According to r2SCAN meta-GGA, AlTiO3 [No. 62] (-1.5% [010] uniaxial strain) has a largest spin moment on one atom of 0.922 μB, an energy relative to the unstrained cell of 1.518 meV/atom and a uniaxial stress, positive in tension of -3.562 GPa.